Crystal & Case & Functional & Remark & Core-level C 1s binding-energy shift (relative to C bonded to 3 H and C in gaseous tBuCOOH) [eV] \\
\hline
am-SiO$_{2}$ with a surface OH concentration of 4.1 per nm² & C atom (in a molecule with no bond to the surface; bonded to 3 H and C; one of 3 alike) of intact adsorbed tBuCOOH, adsorbed at an areal density of 0.69/nm² & PBEsol ΔSCF on r2SCAN+rVV10 geometries & not checked against measurements; one small patch, and a learned potential made the glass; the surface is metastable, as it has a lower form & -0.63 \\